Simulation summary

With transition-state theory on rev-vdW-DF2//r2SCAN+rVV10, we obtain for the reaction O-Sn(NMe2)3* + H2O → O-Sn(NMe2)2(OH)* + HNMe2 (co-reactant's ligand exchange; following O-H* + Sn(NMe2)4 → O-Sn(NMe2)3* + HNMe2; the grafted Sn is bonded to one O of the surface) on hydroxylated α-cristobalite SiO2(101) with 4.9 single silanols per nm² (1.63 nm² cell) (remark: r2SCAN+rVV10 missed its lab check on barriers; a barrierless path may exist; a lower path may exist; the products lie above the transition state) a log10 of the reaction rate per free site in s⁻¹ from the gas at 1 Torr and 400 °C of 4.9, a lg(k/s⁻¹), adsorbed state → TS, at 100 °C of 9.7, a lg(k/s⁻¹), adsorbed state → TS, at 200 °C of 10.1, a lg(k/s⁻¹), adsorbed state → TS, at 300 °C of 10.4 and a lg(k/s⁻¹), adsorbed state → TS, at 400 °C of 10.6.
Calculations on the reaction NH3(g) → NH2* + H* (dissociative adsorption; NH2 goes to the Si adatom and H to the Si rest atom) at an adatom and the nearest rest atom (bare Si and bare Si) on clean Si(111)-2×2 with adatoms (1.54 nm² cell) with transition-state theory on RPBE//r2SCAN+rVV10 (remark: r2SCAN+rVV10 missed its lab check on barriers; a spin crossing wasn't calculated) yield a log10 of the reaction rate per free site (s⁻¹) from the gas phase at 1 Torr and 400 °C of 1.0, a log10 of the reaction rate per free site (s⁻¹) from the gas phase at 1 Torr and 600 °C of 1.3, a log10 of the reaction rate per free site (s⁻¹) from the gas phase at 1 Torr and 800 °C of 1.5 and a log10 of the reaction rate per free site (s⁻¹) from the gas phase at 1 Torr and 1000 °C of 1.7.